{"compound": "Pd5AuIn3", "space_group": "P63/mcm, No. 193", "system": "pressurized to 2.5 GPa", "method": "r2SCAN+SOC", "average DOS within approximately ±0.4 eV of the Fermi level [states/eV per atom]": 0.341}
{"compound": "Mg5CuNi2O8", "space_group": "P4/mmm, No. 123", "method": "DFT (PBEsol)", "average DOS within approximately ±0.4 eV of the Fermi level [states/eV per atom]": 0.213, "degree of spin polarisation around E_F [%]": -9.15, "largest local spin magnetic moment μ_spin [μB]": 1.451}
{"compound": "HgInGa4S8", "space_group": "P-42m, No. 111", "system": "lattice fixed to that of HgInGa4Se8", "method": "LAK", "average DOS within approximately ±0.4 eV of the Fermi level [states/eV per atom]": 0.233}
{"compound": "NbSi7C8", "space_group": "P3m1, No. 156", "method": "OFR2", "average DOS within approximately ±0.4 eV of the Fermi level [states/eV per atom]": 0.124}
{"compound": "Ge3Sn8C", "space_group": "P3m1, No. 156", "system": "(0001)-plane biaxial strain: +1.5%", "method": "r2SCAN meta-GGA", "average DOS within approximately ±0.4 eV of the Fermi level [states/eV per atom]": 0.144, "energy relative to the unstrained structure [meV per atom]": 3.908, "half-trace of the in-plane stress tensor (compression negative) [GPa]": 1.521}
{"compound": "ζ-Fe2N-type CV2", "method": "DFT (PBEsol)", "average DOS within approximately ±0.4 eV of the Fermi level [states/eV per atom]": 0.662}
{"compound": "Sc4Mn4PbSi3", "space_group": "I4mm, No. 107", "system": "ferromagnetic order", "method": "rMS-RPBEl", "average DOS within approximately ±0.4 eV of the Fermi level [states/eV per atom]": 0.628, "degree of spin polarisation around E_F [%]": -15.70, "largest local spin magnetic moment μ_spin [μB]": 2.341}
{"compound": "Fe2Co2Cu5Au3", "space_group": "Cm, No. 8", "system": "(001)-plane biaxial strain: -0.5%", "method": "HSE12s", "average DOS within approximately ±0.4 eV of the Fermi level [states/eV per atom]": 0.235, "degree of spin polarisation around E_F [%]": -8.01, "largest local spin magnetic moment μ_spin [μB]": 3.521}
{"compound": "C18H12AgS12", "space_group": "P-1, No. 2", "method": "HSE06+D3(BJ)", "average DOS within approximately ±0.4 eV of the Fermi level [states/eV per atom]": 0.108, "isotropic shear modulus μ (Hill approximation) [GPa]": 9.32, "Hill Young's modulus E_H [GPa]": 23.49, "ν (Hill average)": 0.260}
{"compound": "Cu3AsS4", "space_group": "Amm2, No. 38", "method": "r2SCAN+D4", "average DOS within approximately ±0.4 eV of the Fermi level [states/eV per atom]": 0.501}
{"compound": "UIrSi", "space_group": "Pnma", "system": "+1% biaxial strain in the (001) plane", "method": "DFT (PBEsol)", "average DOS within approximately ±0.4 eV of the Fermi level [states/eV per atom]": 1.731, "degree of spin polarisation around E_F [%]": 42.10, "largest local spin magnetic moment μ_spin [μB]": 0.981, "energy relative to the unstrained structure [meV per atom]": 2.012, "half-trace of the in-plane stress tensor (compression negative) [GPa]": 1.824}
{"compound": "Ta3V7FeAl", "space_group": "P3m1", "system": "on the lattice of Ta3Mn7FeAl", "method": "DFT (PBEsol)", "average DOS within approximately ±0.4 eV of the Fermi level [states/eV per atom]": 0.873}
{"compound": "Cu3IrCd8", "space_group": "Pm-3m, No. 221", "system": "lattice fixed to that of Cu3IrIn8", "method": "DFT (PBEsol)", "average DOS within approximately ±0.4 eV of the Fermi level [states/eV per atom]": 0.406}
{"compound": "Mo5Ge3", "space_group": "I4/mcm, No. 140", "system": "[100]–[001] shear strain: +1.5%", "method": "DFT (PBEsol)", "average DOS within approximately ±0.4 eV of the Fermi level [states/eV per atom]": 0.674, "energy relative to the unstrained structure [meV per atom]": 0.963, "shearing stress [GPa]": 1.406}
{"compound": "Ba6Tc2N6O", "space_group": "R-3, No. 148", "method": "DFT (PBEsol)", "remark": "doubtful", "average DOS within approximately ±0.4 eV of the Fermi level [states/eV per atom]": 0.599}
{"compound": "Ni3Au6Sn2Bi", "space_group": "P3m1, No. 156", "method": "rVV10", "average DOS within approximately ±0.4 eV of the Fermi level [states/eV per atom]": 0.517}